We ran r²SCAN on an In atom (bonded to 5 O and 1 H; to 6 O without the defect; 2.31 Å from the defect) at an O vacancy holding one H (charge +1; as H on metal; the missing O was bonded to 2 In and 2 Ga; nearest metals Ga at 1.9 Å, Ga at 2.4 Å, In at 2.4 Å, In at 2.8 Å and In at 3.4 Å) in amorphous phase of In-Ga-Zn-O with 2:3:1 cation stoichiometry (remark: such values missed their lab check, which had only other elements; a learned potential made the glass) and found that its ¹¹⁵In nuclear quadrupole coupling constant (C_Q) is 154 MHz and its asymmetry ηQ of the quadrupole coupling tensor is 0.56. When an In atom (bonded to 5 O at 2.09 to 2.21 Å) in amorphous InGaZnO4 (cooled at 3 K/ps) (defect-free, quenched sample 6) is calculated with r2SCAN with semicore states (remark: such values missed their lab check, which had only other elements; a learned potential made the glass), the ¹¹⁵In nuclear quadrupole coupling constant (C_Q) is -276 MHz. When an In atom (with a share of the trapped electrons; neighbours O at 2.14, 2.19, 2.30, 2.31 and 2.33 Å; nearest metal Ga at 2.73 Å; 1.95 Å from the defect) at an O vacancy holding one H (charge -1; as H on metal; the missing O was bonded to 2 In and 1 Ga; nearest metals Ga at 1.6 Å, In at 1.9 Å, In at 2.4 Å, In at 3.1 Å and Ga at 3.1 Å) in amorphous In-Ga oxide (In:Ga = 2:1) is calculated with r²SCAN (remark: such values missed their lab check, which had only other elements; a learned potential made the glass; metals trap two of the electrons, and in HSE06 such forms are almost never as stable as charge +1), the ¹¹⁵In nuclear quadrupole coupling constant (C_Q) is 253 MHz and the asymmetry ηQ of the quadrupole coupling tensor is 0.26. When an In atom (bonded to 6 O; 3.40 Å from the defect) at interstitial H (charge -1; as H on metal; nearest metals Ga at 1.8 Å, In at 2.1 Å, In at 2.3 Å, In at 3.0 Å and Ga at 3.3 Å) in indium gallium oxide (amorphous, 1 In per 1 Ga) is calculated with r²SCAN (remark: such values missed their lab check, which had only other elements; a learned potential made the glass; usually not the lowest form at this charge), the ¹¹⁵In nuclear quadrupole coupling constant (C_Q) is 290 MHz and the asymmetry ηQ of the quadrupole coupling tensor is 0.39.